HSE06 on r²SCAN geometries run on reduced-density amorphous InGaZnO4 (ρ = 5.53 g cm⁻³), O atom (bonded to 3 Ga; 2.83 Å from the defect) at interstitial H (charge +1; as a hydroxyl; nearest metals Ga at 2.4 Å, In at 2.7 Å, Ga at 2.8 Å, Zn at 2.9 Å and In at 3.5 Å) (remark: such values missed their lab check; a learned potential made the glass) finished: ¹⁷O C_Q = -4.30 MHz